First-principles data

When the reaction CH3* + H* → CH4(g) (recombinative desorption) at two bonded surface atoms (Ga-CH3 and Sb-H) on otherwise clean GaSb(110) surface (1.58 nm² cell) is calculated with r²SCAN+rVV10, the Bader charge of the reacting Sb atom at the transition state is -0.22 e, the Bader charge of the reacting Ga atom at the transition state is 0.58 e, the Bader charge of the reacting H atom at the transition state is -0.10 e and the Bader charge of the reacting C atom at the transition state is -0.36 e.